DFT results

When demicheleite-(I) (BiSI) (Pnma) is calculated with r²SCAN, averaged at 300 K, the direction-averaged hole mass is 1.12 m₀.